First-principles data

## Mg2Ga2Se5 (magnesium gallium selenide) in P-3m1, #164, lattice fixed to that of Mg2Al2Se5
HSEsol results
calculated band gap: 1.37 eV